| Crystal | Symmetry | System | Method | Result |
|---|---|---|---|---|
| tetragonal Au2 Ca2 La1 | P4/mbm, #127 | (101) face, 7.6 Å film | r²SCAN+SOC | DOS within ~0.2 eV of EF 0.838 states/eV per atom |
| monoclinic Cu8 Mg3 Zn1 | Cm, #8 | Pt_Cu (site 3 of 4), 1 in 24 | r²SCAN-L | DOS within ~0.4 eV of EF 0.366 states/eV per atom |